Relaxed structures from a DFT study of Ni on Y's site in Y2O3 (Ia-3)

They can include metastable forms and reference structures, such as a clean host or a free molecule. Learned potentials proposed many of the starting structures, and made any amorphous part.

A periodic cell (NiO96Y63, charge +1, net moment 4 μB), relaxed in HSE06:
160
Lattice="0 -10.6089 -10.6089 -10.6089 10.6089 0 10.6089 0 -10.6089" pbc="T T T"
O 6.796 -6.686 -20.178
O 9.583 -9.116 -19.843
O 1.395 -1.03 -19.733
Y 7.612 -5.304 -18.573
Y -2.314 0.002 -18.558
Y 5.318 -2.651 -18.217
Y 0.007 2.653 -18.212
O 9.231 -6.352 -17.406
O 3.931 -4.258 -17.404
O 1.38 1.041 -17.399
O 6.353 -6.792 -17.293
O 1.048 -3.811 -17.293
O -1.058 -1.49 -17.299
O 6.798 -3.92 -16.963
O 3.823 -1.383 -16.963
O -1.498 1.379 -16.961
Y 7.948 -7.614 -15.915
Y 5.308 -5.303 -15.916
Y 2.655 -3.001 -15.912
Y -2.657 -2.31 -15.91
Y -0.005 -0.002 -15.909
Y 2.653 2.303 -15.908
O 3.824 -6.7 -14.864
O -1.489 -3.928 -14.874
O 9.116 -3.931 -14.882
O 1.486 -1.382 -14.872
O -3.865 1.377 -14.869
O 4.261 -3.823 -14.532
O -4.274 -1.494 -14.533
O 6.36 -1.489 -14.531
O 1.04 1.49 -14.533
O -1.047 3.815 -14.538
O 6.683 -6.356 -14.413
O 1.381 -4.267 -14.416
O -1.394 -1.044 -14.421
O 3.924 1.044 -14.424
O 3.83 -9.62 -14.335
Y 5.292 -7.951 -13.6
Y -0.003 -2.654 -13.61
Y -2.304 -5.308 -13.262
Y 3 -5.31 -13.264
Y -3.017 0.002 -13.262
Y 2.302 -0.001 -13.261
Y 7.616 -0.003 -13.26
Y -2.31 5.295 -13.267
Y 0.027 -7.999 -12.966
Y 5.306 -2.651 -12.915
Y -5.347 -2.633 -12.929
Y -0.002 2.653 -12.913
O -6.889 -0.974 -12.184
O 1.392 -6.425 -12.107
O 6.7 -4.253 -12.095
O -3.936 -4.24 -12.12
O 3.925 -1.046 -12.099
O -1.393 1.048 -12.101
O 1.38 4.269 -12.105
O 4.269 -6.793 -11.984
O -1.046 -3.821 -11.991
O 1.041 -1.489 -11.992
O -4.268 1.502 -11.993
O 6.36 1.489 -11.994
O 4.259 3.823 -11.994
O -1.019 6.827 -12.003
O 1.631 -9.467 -11.88
O -1.483 -6.696 -11.665
O 3.815 -3.928 -11.658
O -3.891 -1.368 -11.661
O 6.797 -1.376 -11.653
O 1.486 1.385 -11.653
O -1.489 3.939 -11.652
Y -0.002 -10.563 -10.575
Y 2.682 -7.636 -10.636
Y -0.002 -5.325 -10.62
Y 5.31 -5.296 -10.609
Y -2.665 -2.993 -10.62
Y -7.906 -2.314 -10.562
Y 2.65 -2.306 -10.613
Y -5.345 0.045 -10.636
Y -0.003 0.001 -10.613
Y 5.305 0.001 -10.61
Y -2.654 2.308 -10.607
Y 7.957 2.312 -10.619
Y 2.655 3.003 -10.609
Y 0.01 5.309 -10.608
Y -2.649 7.622 -10.61
O 1.489 -3.937 -9.567
O -1.5 -1.379 -9.568
O -6.814 1.385 -9.554
O 3.817 1.385 -9.56
O -3.816 3.928 -9.561
O 1.503 6.697 -9.56
O -1.464 9.252 -9.581
O 1.06 -6.835 -9.254
O -4.258 -3.815 -9.235
O -6.327 -1.48 -9.25
O 4.259 -1.489 -9.227
O -1.052 1.493 -9.224
O 1.045 3.823 -9.233
O -4.257 6.805 -9.228
O -1.38 -4.266 -9.133
O 1.379 -1.046 -9.128
O -3.942 1.039 -9.136
O 6.691 1.047 -9.121
O -6.695 4.251 -9.142
O 3.929 4.262 -9.122
O -1.375 6.365 -9.127
Y 0.002 -2.652 -8.31
Y -5.302 2.656 -8.302
Y 5.307 2.652 -8.299
Y 0.006 7.964 -8.303
Y 2.307 -5.304 -7.965
Y -2.295 0.002 -7.955
Y 2.996 0.003 -7.966
Y -2.994 5.309 -7.958
Y 2.312 5.304 -7.954
Y -7.603 0.006 -7.938
Y 0.003 2.653 -7.61
Y -5.31 7.954 -7.611
O -3.913 -1.04 -6.794
O 1.384 1.034 -6.798
O -1.378 4.258 -6.799
O -6.699 6.36 -6.774
O -3.946 9.57 -6.785
O 1.057 -3.786 -6.667
O -1.011 -1.478 -6.673
O -6.346 1.492 -6.681
O 4.266 1.482 -6.66
O -4.259 3.816 -6.689
O -9.118 3.927 -6.36
O 1.495 3.925 -6.356
O -3.821 6.686 -6.353
O 3.781 -1.378 -6.339
O -1.466 1.375 -6.325
Y 0.003 -5.312 -5.322
Y -2.649 -2.292 -5.32
Y -5.3 0.002 -5.299
Y 0.024 0.046 -5.264
Y 2.638 2.31 -5.307
Y -2.649 3 -5.304
Y -5.299 5.296 -5.304
Y 0.001 5.304 -5.306
Y -7.926 7.62 -5.277
Y -5.327 10.583 -5.297
O -3.808 1.377 -4.258
O -6.799 3.926 -4.257
O 1.05 1.542 -3.982
O 1.641 -1.23 -3.899
O -1.041 3.805 -3.926
O -6.349 6.786 -3.926
O -1.363 -1.048 -3.831
O -3.923 4.255 -3.818
O -9.227 6.374 -3.838
Y -0.032 -2.685 -3.06
Y -5.303 2.65 -3.001
Ni 2.477 0.109 -2.731
Y -7.609 5.302 -2.651
O -1.353 1.037 -1.481
O -9.763 8.864 -1.219
O -6.788 6.704 -1.041
Y -5.295 5.304 -0.007

A periodic cell (NiO96Y63, charge +2, net moment 1 μB), relaxed in HSE06:
160
Lattice="0 -10.6089 -10.6089 -10.6089 10.6089 0 10.6089 0 -10.6089" pbc="T T T"
O 6.827 -6.723 -20.185
O 9.834 -9.493 -20.022
O 1.294 -0.816 -19.983
Y 7.612 -5.309 -18.571
Y -2.332 -0.023 -18.487
Y 5.289 -2.652 -18.229
Y 0.071 2.654 -18.16
O 9.245 -6.366 -17.408
O 3.921 -4.25 -17.396
O 1.387 1.024 -17.378
O 6.355 -6.789 -17.294
O 1.039 -3.763 -17.322
O -1.062 -1.49 -17.344
O 6.791 -3.923 -16.968
O 3.794 -1.365 -16.979
O -1.5 1.386 -17.045
Y 7.947 -7.601 -15.915
Y 5.302 -5.298 -15.914
Y 10.602 -5.294 -15.897
Y 2.654 -2.992 -15.911
Y -2.663 -2.328 -15.901
Y 0.009 -0.016 -15.89
Y 2.672 2.288 -15.887
O 3.821 -6.684 -14.861
O -1.499 -3.939 -14.865
O 9.12 -3.909 -14.856
O 1.477 -1.38 -14.867
O -3.81 1.375 -14.879
O 4.253 -3.818 -14.527
O -4.262 -1.499 -14.535
O 6.359 -1.489 -14.52
O 1.034 1.482 -14.53
O -1.049 3.815 -14.53
O 3.907 -9.56 -14.401
O 6.689 -6.347 -14.421
O 1.375 -4.268 -14.422
O -1.384 -1.055 -14.44
O 3.934 1.038 -14.417
Y 5.306 -7.956 -13.603
Y -0.003 -2.666 -13.602
Y -2.307 -5.329 -13.263
Y 2.988 -5.326 -13.259
Y 7.636 -0.052 -13.261
Y -3.001 -0.004 -13.261
Y -2.303 5.294 -13.263
Y 2.3 -0.001 -13.249
Y -0.021 -7.999 -12.878
Y -5.312 -2.663 -12.916
Y 5.28 -2.656 -12.918
Y 0.002 2.656 -12.9
O 1.378 -6.447 -12.092
O -3.926 -4.27 -12.106
O 6.697 -4.244 -12.082
O -6.733 -1.044 -12.115
O 3.926 -1.04 -12.087
O -1.381 1.049 -12.1
O 1.377 4.277 -12.078
O 4.242 -6.818 -11.972
O -1.041 -3.857 -11.99
O 1.044 -1.497 -11.988
O -4.26 1.481 -11.99
O 6.441 1.486 -11.989
O 4.265 3.801 -11.986
O -1.052 6.807 -11.989
O 3.807 -3.934 -11.657
O -3.832 -1.388 -11.655
O -1.496 -6.769 -11.648
O 6.783 -1.381 -11.646
O 1.493 1.386 -11.646
O -1.482 3.944 -11.635
O 1.324 -9.379 -11.458
Y -2.681 7.616 -10.674
Y 2.641 -7.635 -10.562
Y -0.013 -5.321 -10.605
Y 5.29 -5.309 -10.605
Y -2.655 -3.009 -10.614
Y 2.645 -2.31 -10.604
Y -7.973 -2.243 -10.645
Y -5.295 0.003 -10.616
Y -0.001 -0.001 -10.606
Y 5.293 -0.008 -10.604
Y 7.967 2.225 -10.617
Y -2.647 2.308 -10.608
Y 2.654 3.008 -10.6
Y 0.007 5.328 -10.609
O -1.274 9.547 -9.775
O 1.485 -3.953 -9.57
O -1.49 -1.387 -9.569
O -6.771 1.388 -9.573
O 3.842 1.385 -9.563
O -3.811 3.943 -9.563
O 1.493 6.763 -9.566
O 0.995 -6.842 -9.215
O -4.263 -3.82 -9.234
O -6.423 -1.49 -9.237
O 4.266 -1.48 -9.228
O -1.039 1.493 -9.229
O 1.039 3.859 -9.226
O -4.256 6.818 -9.245
O -1.379 -4.274 -9.13
O 1.384 -1.054 -9.115
O -3.922 1.044 -9.126
O 6.755 1.043 -9.109
O -6.718 4.245 -9.124
O 3.932 4.265 -9.111
O -1.381 6.525 -9.117
Y -0.004 -2.656 -8.309
Y -5.285 2.66 -8.306
Y 5.314 2.66 -8.3
Y 0.054 8.027 -8.348
Y -7.616 0.049 -7.982
Y -2.299 0.001 -7.963
Y 3.001 0.005 -7.952
Y -2.992 5.336 -7.959
Y 2.308 5.329 -7.958
Y 2.296 -5.297 -7.945
Y 0.005 2.663 -7.613
Y -5.326 7.948 -7.606
O -3.931 -1.047 -6.803
O 1.386 1.055 -6.781
O -1.375 4.279 -6.813
O -6.701 6.342 -6.794
O -3.927 9.557 -6.795
O 1.041 -3.822 -6.675
O -1.035 -1.486 -6.689
O -6.355 1.487 -6.7
O 4.266 1.491 -6.677
O -4.25 3.827 -6.695
O -1.476 1.384 -6.351
O 1.498 3.945 -6.351
O -3.829 6.686 -6.356
O 3.801 -1.382 -6.342
O -9.131 3.897 -6.346
Y -2.66 -2.305 -5.328
Y -5.3 -0.004 -5.309
Y 0 0.007 -5.318
Y 2.657 2.318 -5.301
Y -2.649 2.997 -5.313
Y -5.308 5.296 -5.305
Y -0.001 5.308 -5.309
Y -7.964 7.609 -5.285
Y -5.326 10.606 -5.284
O -6.79 3.913 -4.255
O 1.489 -1.38 -4.185
O -3.791 1.365 -4.247
O 1.053 1.494 -3.882
O -1.039 3.789 -3.913
O -6.356 6.785 -3.926
O -1.387 -1.04 -3.846
O -3.923 4.249 -3.822
O -9.246 6.367 -3.788
Y -0.053 -2.629 -2.993
Y -5.287 2.648 -2.998
Y 2.263 0.021 -2.644
Y -7.61 5.302 -2.647
O -1.211 0.827 -1.341
O -9.777 9.328 -1.281
O -6.812 6.697 -1.044
Ni -10.517 10.605 -0.092
Y -5.3 5.298 -0.004

A periodic cell (NiO96Y63, net moment 1 μB), relaxed in HSE06:
160
Lattice="0 -10.6089 -10.6089 -10.6089 10.6089 0 10.6089 0 -10.6089" pbc="T T T"
O 6.829 -6.703 -20.182
O 9.766 -9.32 -19.941
O 1.234 -0.856 -19.897
Y 7.613 -5.304 -18.574
Y -2.259 -0.059 -18.601
Y 5.28 -2.643 -18.232
Y 0.038 2.615 -18.246
O 9.242 -6.363 -17.429
O 3.919 -4.249 -17.411
O 1.385 1.038 -17.378
O 6.355 -6.789 -17.302
O 1.037 -3.798 -17.313
O -1.031 -1.503 -17.287
O 6.786 -3.916 -16.971
O 3.792 -1.364 -16.977
O -1.478 1.381 -17.015
Y 7.965 -7.616 -15.937
Y 5.304 -5.299 -15.922
Y 2.64 -2.993 -15.924
Y -2.656 -2.311 -15.909
Y -0.008 -0.002 -15.906
Y 2.658 2.302 -15.899
O 3.816 -6.678 -14.875
O -1.494 -3.935 -14.86
O 9.12 -3.91 -14.866
O 1.482 -1.377 -14.865
O -3.805 1.377 -14.875
O 4.257 -3.807 -14.543
O -4.27 -1.493 -14.527
O 6.363 -1.486 -14.528
O 1.044 1.487 -14.525
O -1.043 3.811 -14.543
O 3.917 -9.554 -14.425
O 6.69 -6.351 -14.442
O 1.379 -4.255 -14.43
O -1.388 -1.048 -14.42
O 3.936 1.042 -14.415
Y 5.302 -7.951 -13.617
Y -0.003 -2.659 -13.609
Y -2.293 -5.331 -13.253
Y 3 -5.302 -13.265
Y -3.013 -0.005 -13.26
Y 2.304 -0.002 -13.256
Y -2.306 5.3 -13.27
Y 7.649 -0.04 -13.235
Y 0.033 -7.996 -12.852
Y -5.329 -2.655 -12.903
Y 5.302 -2.656 -12.917
Y -0.002 2.649 -12.911
O 1.379 -6.335 -12.097
O -3.93 -4.264 -12.103
O 6.679 -4.27 -12.113
O -6.737 -1.043 -12.105
O 3.93 -1.034 -12.091
O -1.386 1.039 -12.1
O 1.383 4.251 -12.095
O 4.262 -6.79 -11.994
O -1.049 -3.831 -11.989
O 1.046 -1.495 -11.988
O -4.274 1.483 -11.992
O 6.441 1.483 -11.984
O 4.269 3.806 -11.984
O -1.04 6.781 -11.994
O 1.529 -9.183 -11.657
O 3.814 -3.919 -11.656
O 6.783 -1.395 -11.665
O -1.492 3.92 -11.657
O -1.472 -6.743 -11.641
O -3.843 -1.382 -11.644
O 1.49 1.379 -11.647
Y 2.647 -7.61 -10.607
Y 0.005 -5.302 -10.605
Y 5.305 -5.305 -10.61
Y -2.658 -3.001 -10.615
Y 2.659 -2.299 -10.606
Y -8.04 -2.223 -10.638
Y -5.326 0.007 -10.613
Y 0 0 -10.61
Y 5.327 -0.007 -10.606
Ni 10.608 -0.002 -10.608
Y 8.041 2.223 -10.581
Y -2.658 2.299 -10.613
Y 2.659 3 -10.605
Y -0.004 5.302 -10.614
Y -2.645 7.609 -10.613
O 1.493 -3.92 -9.562
O -1.489 -1.38 -9.572
O -6.782 1.395 -9.554
O 3.844 1.381 -9.575
O -3.812 3.919 -9.564
O 1.473 6.742 -9.578
O -1.525 9.184 -9.565
O 1.041 -6.781 -9.225
O -4.268 -3.806 -9.235
O -6.44 -1.484 -9.235
O 4.275 -1.484 -9.227
O -1.045 1.494 -9.231
O 1.05 3.83 -9.23
O -4.261 6.79 -9.225
O -1.382 -4.251 -9.124
O 1.387 -1.04 -9.119
O -3.929 1.033 -9.129
O 6.738 1.042 -9.114
O -6.677 4.27 -9.106
O 3.931 4.263 -9.116
O -1.378 6.335 -9.122
Y -0.032 7.995 -8.367
Y 0.003 -2.65 -8.308
Y -5.301 2.656 -8.302
Y 5.33 2.654 -8.317
Y -7.648 0.04 -7.984
Y -2.303 0.001 -7.963
Y 3.014 0.005 -7.96
Y -2.999 5.301 -7.954
Y 2.295 5.33 -7.966
Y 2.307 -5.301 -7.949
Y 0.004 2.658 -7.61
Y -5.301 7.951 -7.602
O -3.935 -1.042 -6.805
O 1.389 1.047 -6.8
O -1.378 4.255 -6.789
O -6.689 6.35 -6.777
O -3.915 9.553 -6.794
O 1.044 -3.811 -6.676
O -1.044 -1.487 -6.695
O -6.362 1.486 -6.692
O 4.271 1.493 -6.692
O -4.255 3.807 -6.676
O -1.481 1.377 -6.355
O -9.119 3.909 -6.354
O 1.495 3.935 -6.359
O 3.806 -1.378 -6.344
O -3.815 6.678 -6.344
Y 0.001 -5.305 -5.305
Y -2.657 -2.302 -5.32
Y -5.304 0 -5.305
Y 0.009 0.001 -5.313
Y 5.305 0 -5.305
Y 2.657 2.31 -5.31
Y -2.639 2.992 -5.295
Y -5.303 5.298 -5.297
Y 0.001 5.304 -5.305
Y -7.964 7.615 -5.282
O 1.479 -1.382 -4.204
O -3.791 1.364 -4.242
O -6.785 3.915 -4.248
O 1.032 1.502 -3.932
O -1.036 3.797 -3.906
O -6.354 6.788 -3.917
O -1.384 -1.038 -3.841
O -3.918 4.249 -3.808
O -9.241 6.363 -3.79
Y -0.037 -2.616 -2.973
Y -5.279 2.642 -2.987
Y 2.26 0.059 -2.618
Y -7.612 5.303 -2.645
O -1.233 0.855 -1.321
O -9.766 9.318 -1.277
O -6.828 6.702 -1.037
Y -5.304 5.304 -0.001

A periodic cell (NiO96Y63, charge -1, net moment 2 μB), relaxed in HSE06:
160
Lattice="0 -10.6089 -10.6089 -10.6089 10.6089 0 10.6089 0 -10.6089" pbc="T T T"
O 6.802 -6.695 -20.175
O 9.607 -9.145 -19.849
O 1.37 -1.002 -19.755
Y 7.609 -5.312 -18.572
Y -2.248 -0.01 -18.625
Y 5.295 -2.647 -18.224
Y 0.006 2.627 -18.245
O 9.232 -6.354 -17.412
O 3.922 -4.26 -17.408
O 1.389 1.05 -17.386
O 6.35 -6.799 -17.297
O 1.044 -3.808 -17.304
O -1.031 -1.487 -17.303
O 6.788 -3.927 -16.964
O 3.807 -1.378 -16.963
O -1.479 1.38 -16.963
Y 7.963 -7.615 -15.924
Y 5.302 -5.308 -15.917
Y 2.647 -3.001 -15.922
Y -2.647 -2.294 -15.927
Y 0.001 0.004 -15.92
Y 2.656 2.307 -15.913
O 3.811 -6.688 -14.869
O -1.49 -3.924 -14.87
O 9.111 -3.929 -14.874
O 1.49 -1.382 -14.866
O -3.813 1.378 -14.87
O 4.255 -3.822 -14.536
O -4.26 -1.491 -14.533
O 6.346 -1.499 -14.538
O 1.047 1.49 -14.527
O -1.043 3.81 -14.536
O 3.915 -9.566 -14.417
O 6.683 -6.355 -14.431
O 1.379 -4.26 -14.423
O -1.381 -1.043 -14.427
O 3.927 1.043 -14.419
Y 5.297 -7.963 -13.61
Y -0.002 -2.654 -13.614
Y -2.293 -5.318 -13.258
Y 2.995 -5.314 -13.256
Y -3.004 -0.003 -13.263
Y 2.303 0 -13.262
Y -2.307 5.303 -13.265
Y 7.635 -0.006 -13.237
Y -0.01 -8.016 -12.857
Y 5.304 -2.656 -12.917
Y -5.318 -2.648 -12.903
Y 0.001 2.653 -12.912
O 1.381 -6.354 -12.09
O -3.923 -4.261 -12.1
O 6.68 -4.264 -12.108
O -6.693 -1.031 -12.097
O 3.918 -1.046 -12.099
O -1.38 1.04 -12.1
O 1.382 4.256 -12.099
O 4.256 -6.802 -11.987
O -1.042 -3.817 -11.991
O 1.041 -1.491 -11.99
O -4.257 1.489 -11.991
O 6.355 1.48 -11.99
O 4.26 3.814 -11.988
O -1.05 6.776 -11.998
O 3.81 -3.926 -11.653
O -3.816 -1.382 -11.652
O 6.777 -1.388 -11.66
O -1.489 3.917 -11.656
O 1.464 -9.24 -11.611
O -1.487 -6.694 -11.641
O 1.491 1.38 -11.65
Y 2.628 -7.635 -10.603
Y 0.005 -5.311 -10.609
Y 5.305 -5.305 -10.61
Y -2.653 -3.005 -10.613
Y 2.653 -2.302 -10.609
Y -8.015 -2.248 -10.62
Y -5.31 0 -10.606
Y 0.001 0 -10.61
Y 5.311 -0.001 -10.613
Y 8.016 2.248 -10.6
Y -2.652 2.302 -10.61
Y 2.654 3.004 -10.607
Y -0.004 5.31 -10.61
Y -2.627 7.635 -10.616
O 1.49 -3.918 -9.564
O -1.49 -1.38 -9.569
O -6.776 1.388 -9.559
O 3.817 1.381 -9.567
O -3.809 3.926 -9.566
O 1.488 6.693 -9.579
O -1.463 9.239 -9.607
O 1.051 -6.776 -9.221
O -4.259 -3.814 -9.231
O -6.353 -1.48 -9.23
O 4.258 -1.489 -9.228
O -1.04 1.49 -9.229
O 1.043 3.817 -9.228
O -4.255 6.802 -9.232
O -1.381 -4.257 -9.121
O 1.381 -1.04 -9.119
O -3.917 1.046 -9.12
O 6.694 1.031 -9.122
O -6.679 4.264 -9.111
O 3.924 4.26 -9.119
O -1.379 6.353 -9.13
Y 0.011 8.015 -8.362
Y 0 -2.653 -8.307
Y 5.319 2.648 -8.316
Y -5.303 2.655 -8.302
Y 2.308 -5.304 -7.954
Y -7.634 0.006 -7.983
Y -2.302 0 -7.957
Y 3.005 0.003 -7.956
Y -2.994 5.314 -7.963
Y 2.294 5.318 -7.962
Y 0.003 2.653 -7.605
Y -5.296 7.962 -7.609
O -3.926 -1.044 -6.8
O 1.382 1.042 -6.792
O -1.378 4.259 -6.796
O -6.682 6.354 -6.788
O -3.914 9.565 -6.802
O 1.044 -3.81 -6.684
O -1.046 -1.49 -6.692
O -6.345 1.498 -6.681
O 4.261 1.49 -6.686
O -4.254 3.821 -6.683
O -1.488 1.381 -6.353
O -3.81 6.688 -6.35
O 3.814 -1.379 -6.35
O -9.11 3.929 -6.346
O 1.491 3.923 -6.349
Y 0.001 -5.305 -5.305
Y -2.655 -2.308 -5.306
Y -5.304 0 -5.305
Y 0 -0.004 -5.299
Y 5.305 0 -5.305
Y 2.648 2.293 -5.292
Y -2.646 3 -5.297
Y -5.301 5.307 -5.302
Y 0.001 5.304 -5.305
Y -7.962 7.614 -5.295
O 1.481 -1.38 -4.256
O -3.806 1.377 -4.256
O -6.787 3.926 -4.255
O 1.032 1.487 -3.916
O -1.043 3.807 -3.915
O -6.349 6.798 -3.922
O -1.387 -1.051 -3.833
O -3.921 4.259 -3.811
O -9.231 6.353 -3.807
Y -0.005 -2.627 -2.975
Y -5.294 2.646 -2.995
Y 2.249 0.01 -2.594
Y -7.608 5.312 -2.647
O -1.369 1.002 -1.464
O -9.607 9.145 -1.37
O -6.801 6.694 -1.044
Ni 0.001 0 -0.001
Y -5.304 5.304 -0.001

A periodic cell (NiO96Y63, charge -1, net moment 2 μB), relaxed in HSE06:
160
Lattice="0 -10.6089 -10.6089 -10.6089 10.6089 0 10.6089 0 -10.6089" pbc="T T T"
O 6.786 -6.686 -20.171
O 9.545 -9.112 -19.828
O 1.386 -1.044 -19.738
Y 7.604 -5.306 -18.566
Y -2.301 -0.003 -18.575
Y 5.299 -2.649 -18.231
Y -0.007 2.654 -18.222
O 9.222 -6.349 -17.399
O 3.923 -4.262 -17.407
O 1.381 1.045 -17.408
O 6.346 -6.798 -17.293
O 1.046 -3.818 -17.3
O -1.035 -1.489 -17.296
O 6.786 -3.926 -16.961
O 3.812 -1.382 -16.971
O -1.491 1.379 -16.949
Y 7.945 -7.615 -15.906
Y 5.299 -5.316 -15.911
Y 2.653 -3.004 -15.921
Y -2.648 -2.304 -15.919
Y 0 0 -15.92
Y 2.652 2.301 -15.919
O 3.806 -6.702 -14.863
O -1.483 -3.925 -14.87
O 9.12 -3.927 -14.873
O 1.494 -1.381 -14.873
O -3.838 1.37 -14.87
O 4.263 -3.817 -14.537
O -4.249 -1.503 -14.535
O 6.346 -1.493 -14.537
O 1.045 1.489 -14.534
O -1.047 3.81 -14.532
O 3.875 -9.631 -14.394
O 6.676 -6.36 -14.419
O 1.388 -4.255 -14.429
O -1.378 -1.042 -14.425
O 3.923 1.039 -14.427
Y 5.261 -7.993 -13.606
Y 0 -2.656 -13.615
Y -2.294 -5.315 -13.257
Y 3.005 -5.307 -13.257
Y -3.007 -0.004 -13.266
Y 2.302 -0.002 -13.264
Y 7.608 -0.002 -13.262
Y -2.302 5.308 -13.266
Y 0.05 -8.006 -12.896
Y 5.307 -2.654 -12.913
Y -5.333 -2.635 -12.925
Y -0.002 2.651 -12.912
O -6.73 -1.023 -12.172
O 1.388 -6.313 -12.098
O -3.928 -4.258 -12.1
O 6.689 -4.258 -12.103
O 3.923 -1.044 -12.103
O -1.381 1.038 -12.102
O 1.384 4.253 -12.102
O 4.269 -6.788 -11.988
O -1.048 -3.806 -11.99
O 1.045 -1.491 -11.993
O -4.256 1.493 -11.998
O 6.339 1.486 -11.992
O 4.261 3.812 -11.992
O -1.034 6.797 -11.993
O 3.821 -3.92 -11.652
O -3.836 -1.375 -11.658
O 6.791 -1.382 -11.655
O 1.49 1.378 -11.654
O -1.487 3.921 -11.656
O -1.489 -6.682 -11.642
O 1.414 -9.131 -11.514
Y 0.038 -10.59 -10.661
Y -7.975 -2.262 -10.67
Y -5.352 0.019 -10.655
Y 2.639 -7.603 -10.607
Y -0.001 -5.306 -10.61
Y -2.663 -2.996 -10.616
Y 2.653 -2.304 -10.608
Y 0 -0.003 -10.608
Y 5.305 0 -10.609
Y -2.654 2.295 -10.61
Y 7.963 2.303 -10.611
Y 2.653 3 -10.608
Y -5.3 5.301 -10.608
Y 0.006 5.309 -10.614
Y -2.641 7.611 -10.611
O 1.491 -3.916 -9.561
O -1.49 -1.379 -9.568
O -6.785 1.394 -9.553
O 3.81 1.379 -9.562
O -3.807 3.92 -9.567
O 1.493 6.689 -9.58
O -1.494 9.222 -9.56
O -6.348 -1.479 -9.258
O 1.039 -6.767 -9.209
O -4.264 -3.815 -9.232
O 4.263 -1.495 -9.234
O -1.039 1.487 -9.227
O 1.045 3.811 -9.228
O -4.249 6.791 -9.231
O -1.388 -4.253 -9.117
O 1.381 -1.042 -9.122
O -3.924 1.037 -9.133
O 6.676 1.041 -9.119
O -6.67 4.274 -9.101
O 3.921 4.257 -9.121
O -1.374 6.343 -9.123
Y -0.002 -2.65 -8.301
Y -5.298 2.648 -8.308
Y 5.299 2.646 -8.297
Y 0.009 7.965 -8.322
Y 2.307 -5.299 -7.951
Y -7.609 0.002 -7.975
Y -2.991 5.299 -7.958
Y 2.298 5.302 -7.959
Y -2.299 0.001 -7.949
Y 3.003 -0.004 -7.95
Y 0.012 2.64 -7.595
Y -5.296 7.953 -7.611
O -3.926 -1.046 -6.798
O 1.386 1.028 -6.786
O -1.372 4.255 -6.794
O -6.673 6.344 -6.793
O -3.923 9.557 -6.792
O 1.047 -3.811 -6.679
O -1.043 -1.495 -6.681
O -6.346 1.489 -6.684
O 4.261 1.475 -6.671
O -4.246 3.807 -6.684
O 3.82 -1.397 -6.368
O -3.805 6.678 -6.352
O -1.48 1.376 -6.342
O -9.119 3.924 -6.341
O 1.495 3.912 -6.342
Y -0.001 -5.299 -5.3
Y -2.644 -2.307 -5.305
Y -5.304 -0.004 -5.31
Y -2.635 2.995 -5.297
Y -5.296 5.298 -5.309
Y 0.008 5.291 -5.298
Y -7.947 7.614 -5.291
Y -5.343 10.585 -5.276
Y 0.039 -0.003 -5.249
Y 2.633 2.252 -5.249
O 1.55 -1.378 -4.254
O -3.817 1.376 -4.264
O -6.789 3.916 -4.265
O 1.028 1.474 -3.911
O -1.039 3.817 -3.92
O -6.338 6.779 -3.929
O -1.381 -1.054 -3.811
O -3.92 4.253 -3.81
O -9.222 6.344 -3.812
Y 0.041 -2.614 -2.991
Y -5.303 2.648 -3.005
Ni 2.412 -0.153 -2.782
Y -7.604 5.301 -2.657
O -1.403 1.044 -1.495
O -9.562 9.146 -1.408
O -6.801 6.688 -1.055
Y -5.308 5.31 -0.005
